InGaZnO4 (IGZO) (P2/m, monoclinic), tin substituting for gallium (SnGa), Ga and Zn ordered in rows, charge +1 by r²SCAN (remark: such values missed their lab check, which had only other elements) → initial-state chemical shift of the gallium 2p binding energy for one atom 3.2 Å from the centre of the defect, referenced to the perfect lattice 0.54 eV, initial-state Zn 2p core-level shift (CLS) in binding energy vs. pristine bulk, mean over 2 atoms 3.2 Å from the defect centre 0.53 eV, initial-state Ga 2p core-level shift (CLS) in binding energy vs. pristine bulk, mean over 2 atoms 3.4 Å from the defect centre 0.38 eV, initial-state Zn 2p core-level shift (CLS) in binding energy vs. pristine bulk, mean over 4 atoms 3.4 Å from the defect centre 0.37 eV, initial-state chemical shift of the indium 3d binding energy for one atom 3.7 Å from the centre of the defect, referenced to the perfect lattice 0.33 eV
gas-phase dissociative ionization e⁻ + Si(NH2)(OMe)2 → Si(OMe)2 + NH2⁺ + 2 e⁻ by PBE0-D3(BJ)//ωB97X-D3(BJ) (remark: not checked against measurements) → thermodynamic threshold energy at 0 K 13.62 eV
BuSH adsorbed on bare RuO2(110), coverage 0.85 per nm², intact by r2SCAN+rVV10 in VASP (remark: this method missed its lab check; may be in another magnetic state; the slab's magnetism is unchecked; the slab's magnetism is probably much exaggerated; at best metastable, as a reacted form is lower in r2SCAN+rVV10) → energy of adsorption, negative when adsorption is favorable -1.28 eV
bilayer of WSSe (S-W-Se from the bottom) midway between AbA BcB and AbA CaC stacking, sites lettered from the bottom, anions in capitals by rev-vdW-DF2 (remark: not checked against measurements) → change in electrostatic potential from the bottom vacuum to the top vacuum 1369.0 mV
gaseous Cr(CO)3⁻, sextet, anion of: tricarbonylchromium by B2GP-PLYP-D3(BJ)//ωB97X-D3(BJ) (remark: a ground state's spin is unsure) → ΔE_elec (doublet − sextet) -0.01 eV
Mo on W(110)-supported pseudomorphic bilayer Nb (one adatom) by transition-state theory on r2SCAN+rVV10 (remark: not checked against measurements; the added element's arrangement is assumed) → single-path hopping rate in the most favorable direction at 25 °C 1.7e+08 s⁻¹, single-path hopping rate in the most favorable direction at 100 °C 1.1e+09 s⁻¹, single-path hopping rate in the most favorable direction at 250 °C 8.8e+09 s⁻¹, single-path hopping rate in the most favorable direction at 400 °C 2.8e+10 s⁻¹
β-Ga2O3 (C2/m) with La on 8.33% of the Ga sites (3.2×10²¹ cm⁻³), periodic array of neutral dopants, site beside 6 O, at the undoped r2SCAN lattice, no spin-orbit coupling by HSE06 on r2SCAN geometries (remark: not checked against measurements) → number of itinerant carriers in the host bands per dopant 0.00, calculated undoped band-gap energy Eg0 4.151 eV
cubic dysprosia (Dy2O3) (Ia-3), C incorporated on the Dy sublattice, on the 24d site with 6 O neighbours at a mean 2.28 Å by r2SCAN with HSE06 band edges (remark: a charge may not be stable; this method missed its lab check on levels) → zero-phonon line (ZPL) for hole capture at q = -2 5.03 eV, Franck–Condon shift for hole capture at charge -2 1.31 eV, ⟨ħω⟩ (h⁺ capture, initial q = -2) 87 meV, HR factor S, lower limit (h⁺ capture, charge state -2) 15.0, classical activation energy for non-radiative capture of a hole by the defect with charge -2 2.64 eV, emission linewidth at 300 K for hole capture by the -2 charge state 0.82 eV
decomposition of adsorbed Al(CH3CH(CH2)CH3)2(Me-amd) to adsorbed Al(CH3CH(CH2)CH3)2 and adsorbed Me-amd on the Al/Ir-terminated (110) surface of IrAl, Me-amd: N,N'-dimethylacetamidinate by r2SCAN+rVV10//rev-vdW-DF2 (remark: the same calculation in rev-vdW-DF2 missed its lab check; the saddle has no imaginary mode on a rigid slab) → reaction barrier measured from the adsorbed reactant 0.11 eV, transition-state energy referenced to the vapour-phase reactant -2.56 eV
surface-hydroxylated m-HfO2(-111) (2.3 OH_t and 2.3 OH_br per nm²), Cl atom (bonded to Si; accepting an H bond from O) of intact adsorbed SiCl4, coverage 0.76 per nm² by PBEsol ΔSCF on r2SCAN+rVV10 geometries (remark: its lab check passed, but had no case like this; at best metastable, as a reacted form is lower) → Cl 2p3/2 binding energy (referenced to the vacuum level of the adsorbate-free surface, calibrated to one measured line) 204.22 eV
HfO2, tetragonal, S.G. P42/nmc, cation sites 12.5% Lu and 12.5% Nb, stress-free, one quasi-random Hf24Lu4Nb4O64 cell by GGA-PBEsol (remark: not checked against measurements) → smallest of the three pseudocubic lattice parameters 5.065 Å, intermediate pseudocubic lattice constant 5.082 Å, length of the longest pseudocubic cell edge 5.159 Å
methyl-functionalized amorphous SiO2 (model of SiOCH) with 2.8 Si-CH3/nm² and 1.4 OH/nm², reaction HexSH → C6H13S* + H* (by S-H scission, opening one of the surface's Si-O bonds; HexSH = hexanethiol), 1.45 nm² cell, gas at 10 Pa by transition-state theory on optB88-vdW//r2SCAN+rVV10 (remark: r2SCAN+rVV10 missed its lab check on sticking probabilities; one patch of a glass that a learned potential made; the slab may have a lower form; with estimated vibrations) → log10 of the rate constant from the adsorbed state in s⁻¹ at 250 °C -6.2
the gas-phase dissociative ionization e⁻ + MoH(CO)2 → MoH(CO)⁺ + CO + 2 e⁻ by PBE0-D3(BJ)//ωB97X-D3(BJ) (remark: not checked against measurements) → thermodynamic threshold energy at 0 K 9.01 eV
H-terminated Si(111) (one H per surface Si atom), etch step (*Si)SiI3 + HCl(g) → *SiH + SiI3Cl(g) (HCl breaking the last Si-Si back bond), 1.15 nm² cell by transition-state theory on HSE06-D3(BJ)//r2SCAN+rVV10 with a ωB97M-V cluster correction (remark: r2SCAN+rVV10 missed its lab check on barriers; a lower path may exist) → log10 of the elementary-step rate per free surface site in s⁻¹ from the gas at p = 1 Torr and T = 25 °C -37.4, log10 of the elementary-step rate per free surface site in s⁻¹ from the gas at p = 1 Torr and T = 250 °C -20.1, log10 of the elementary-step rate per free surface site in s⁻¹ from the gas at p = 1 Torr and T = 600 °C -10.8, common logarithm of the rate coefficient in s⁻¹ for crossing the barrier from the adsorbed state at 25 °C -31.8, common logarithm of the rate coefficient in s⁻¹ for crossing the barrier from the adsorbed state at 250 °C -13.2
sinoite (disilicon dinitride oxide), iron substituting for silicon (FeSi), charge -1, spin 5/2, about C1 symmetry, nucleus: O with 1 Si at 1.58 Å and 1 Fe at 1.82 Å, 1.82 Å from the atom with the most spin by HSE → ¹⁷O Fermi contact term -15.2 MHz, A_dip(¹⁷O) (A∥ = A_iso + 2A_dip) -1.69 MHz, CQ(¹⁷O) -2.94 MHz, ηQ 0.15, N↑ − N↓ in the atom's Voronoi cell 0.172 electrons, PAW-sphere s spin population of the atom 0.009 electrons
amorphous Al2O3 surface bearing 7.2 OH groups per nm², reaction [CH3O3S]* + Mo(CO)6 → [CH3O3S]Mo(CO)5* + CO at a full inhibitor layer of methanesulfonic acid (bound by MeSO3H + OH* → CH3SO3* + H2O; 3.6 per nm²), 1.11 nm² cell, gas at 10 Pa by transition-state theory on r2SCAN+rVV10 (remark: not checked against measurements; one patch of a glass that a learned potential made; the slab has a lower form; with estimated vibrations) → decadic logarithm of the rate constant for release of the gaseous product from the surface in s⁻¹ at 250 °C 12.9, log10 of the reactive sticking coefficient at 250 °C -12.8
I-transfer step from adsorbed ZnI2 to the Mo(110) surface, ZnI2* → ZnI* + I* by rev-vdW-DF2 (remark: this method missed its lab check; the barrier may be far too high, as the path may not begin at the reactant's lowest pose; the path may not begin at the reactant's pose; no saddle, as the path falls straight to the products) → barrier along the proposed path, relative to the gas-phase reactant -2.97 eV
wurtzite GaN with Ca on 12.5% of the cation sites and Sn on 12.5% of the cation sites, stress-free, one quasi-random Ga36Ca6Sn6N48 cell by LDA (remark: not checked against measurements) → unit-cell edge length a 3.268 Å, c lattice parameter 5.257 Å
clean (111) surface of iridium, surface Ir atom (bonded to 9 Ir, and to S of the adsorbate; 0.1 Å above the adsorbate-free surface's top heavy atom) beside reacted H2S (split into S (on Ir) and 2 × H (on Ir)), coverage 0.98 per nm² by r2SCAN+rVV10 (remark: other products may be lower) → shortest Ir-Ir bond distance 2.67 Å, largest bonded Ir–Ir distance 2.78 Å, Ir(surface)-S(adsorbate) bond distance 2.27 Å
the gas-phase reaction Si(CH3)3(NHSi(CH3)3) + HOSiH2OSiH2OH → Si(CH3)3(OSiH2OSiH2OH) + Si(CH3)3(NH2), path: proton relay through the neighboring OH; second reactant: a molecular model of a pair of neighbouring silanols; surface modeled: silica by PBE0-D3(BJ)//ωB97X-D3(BJ) (remark: not checked against measurements; the direct proton transfer may be lower; part of the path wasn't followed, so the barrier may be higher) → enthalpy barrier at 298 K with respect to the free reactants on the singlet potential energy surface 50.4 kJ mol⁻¹
elementary step CH2CH* → CH2* + CH* on NiAl(110) with mixed Al/Ni termination by harmonic transition-state theory on RPBE//rev-vdW-DF2 → log10 of the forward rate coefficient in s⁻¹ at 200 °C 1.4, log10 of the forward rate coefficient in s⁻¹ at 300 °C 3.4, log10 of the forward rate coefficient in s⁻¹ at 400 °C 4.9, log10 of the reverse rate coefficient in s⁻¹ per surface site at 300 °C, for unit coverages of the reacting species 7.6
gold–bismuth neutral-atom pair in isolation, lowest electronic state found, relative to the separate atoms by scalar-relativistic Hartree-Fock (remark: not checked against measurements; lacks spin-orbit coupling, which matters here) → pair potential V(r) at r = 2 Å 4.796 eV, pair potential V(r) at r = 2.2 Å 1.282 eV, pair potential V(r) at r = 2.4 Å -0.113 eV
vitreous Al3O3N, one Ar atom, at one cell's bottleneck, in a ring of 7 Al, 2 N and 5 O atoms, centred 0.81 Å from the nearest atom of the undisturbed glass, closest contact Ar to Al 2.39 Å, at the transition state by r2SCAN+rVV10 (remark: a learned potential made the glass; bonds of the glass change; a lower path may be missing) → argon partial charge from Bader analysis -0.09 e, largest shift in position of a host atom 1.93 Å, strain energy stored in the glass 3.82 eV, residual strain energy after gas removal 1.96 eV
monoclinic zirconia, chlorine substituting for oxygen (ClO), charge 0, spin 1/2, on the O site with 3 Zr at a mean 2.09 Å, about C1 symmetry, nucleus: Zr with 6 O at 2.10 to 2.27 Å and 1 Cl at 2.44 Å, with the most spin by PBEsol on HSE06 geometries (remark: hardly checked against measurements for such a metal; the orbital term is left out, and may be large; the isotropic part lacks core polarization) → ⁹¹Zr anisotropic hyperfine coupling constant b (A∥ = a + 2b) -8.76 MHz
an isolated pair of neutral Rb and In atoms, lowest electronic state found, positive if the In end is positive by scalar-relativistic r2SCAN → dipole moment at a separation of 0.7 Å -5.26 D, dipole moment at a separation of 0.8 Å -4.82 D, dipole moment at a separation of 0.9 Å -4.85 D, dipole moment at a separation of 1 Å -5.23 D, dipole moment at a separation of 1.1 Å -5.74 D, dipole moment at a separation of 1.2 Å -6.26 D
amorphous-phase In2O3, In atom (bonded to 5 O; 3.14 Å from the defect) at interstitial H (charge -1; as H on metal; nearest metals In at 1.9 Å, In at 2.0 Å, In at 2.9 Å, In at 3.1 Å and In at 3.1 Å) by r²SCAN (remark: such values missed their lab check, which had only other elements; a learned potential made the glass; usually not the lowest form at this charge) → ¹¹⁵In quadrupolar coupling constant C_Q 140 MHz, asymmetry parameter η of the electric field gradient tensor 0.46
Ni2Al3 (P-3m1), Cl on Al's site, the 1a Al site by LAK + defect scattering theory (remark: not checked against measurements) → average residual resistivity per at.% over crystal directions, dilute limit 19.5 μΩ cm per at.%
one Sn atom on free-standing graphene with a single C vacancy, at the transition state for passing through by r2SCAN+rVV10 → magnitude of z relative to the sheet midplane 0.09 Å, Sn Bader charge 1.62 e, site-projected moment of Sn (Hirshfeld scheme) 0.00 μ_B, total spin moment of the cell 0 μ_B, closest Sn–C distance 1.89 Å, sheet deformation energy 3.59 eV
Ru(0001) precovered with one monolayer of H in threefold fcc hollows, aniline adsorbed, 1.01 nm² cell by transition-state theory on r2SCAN+rVV10 (remark: not checked against measurements) → Arrhenius activation energy for molecular desorption (250 °C) 0.71 eV, log₁₀ of the Arrhenius prefactor for desorption of the intact molecule, in s⁻¹, at 250 °C 16.7, lg(k_des/s⁻¹), molecular desorption, T = 150 °C 8.2, lg(k_des/s⁻¹), molecular desorption, T = 250 °C 9.8, lg(k_des/s⁻¹), molecular desorption, T = 350 °C 10.9, lg(k_des/s⁻¹), molecular desorption, T = 450 °C 11.7
gas-phase negative ion formation via e⁻ + BClI2 → BI2⁻ + Cl by B2GP-PLYP-D3(BJ)//ωB97X-D3(BJ) (remark: not checked against measurements) → thermodynamic threshold energy at 0 K 3.14 eV
amorphous In-Ga-Zn oxide (In:Ga:Zn = 1:1:2), Ga atom (bonded to 4 O at 1.79 to 1.87 Å), defect-free, quenched sample 1 by r2SCAN with semicore states (remark: such values missed their lab check; a learned potential made the glass) → quadrupole interaction constant C_Q of the ⁷¹Ga nucleus 17.2 MHz
Al substituting for Co at the Σ9 (221)[1-10] symmetric tilt grain boundary in fluorite CoSi2, one solute atom per 1.27 nm² by r²SCAN (remark: not checked against measurements) → solute binding energy at the most stable site relative to a substitutional site in bulk CoSi2, negative if bound -0.81 eV